Calculated properties

| Compound | Space group | Functional | High-frequency dielectric constant ε∞ (r2SCAN) |
|---|---|---|---|
| ZrSnO₄ | Pnc2 | DFT (r2SCAN) | 4.42 |
| PbO | P4/nmm | DFT (r2SCAN) | 5.56 |
| hexagonal antiperovskite Ba3SbN | P63/mmc | DFT (r2SCAN) | 9.01 |
| RbSrSb | P4/nmm | DFT (r2SCAN) | 5.37 |
| BaSnS₂ | Cc | DFT (r2SCAN) | 6.36 |
| Na3AlAs2 | Ibam | DFT (r2SCAN) | 6.43 |
| Li₂Al₂SiS₆ | Fdd2 | DFT (r2SCAN) | 4.12 |
| chalcopyrite BeSiAs₂ | I4̄2d | DFT (r2SCAN) | 9.64 |
| K5Br7 | C2/m | DFT (r2SCAN) | 2.65 |
| Tl₄BeO₂F₂ | C2 | DFT (r2SCAN) | 6.31 |
| CdAlSbTe | Pmn21 | DFT (r2SCAN) | 8.89 |
| Cs₂CeCl₆ | P3̄m1 | DFT (r2SCAN) | 3.14 |
| ZnZrO₃ | R3c | DFT (r2SCAN) | 4.58 |
| P₂S₃ | C2 | DFT (r2SCAN) | 5.72 |
| Sr₄N₂HCl | R3̄m | DFT (r2SCAN) | 4.67 |
| CsCuO | Cmcm | DFT (r2SCAN) | 3.95 |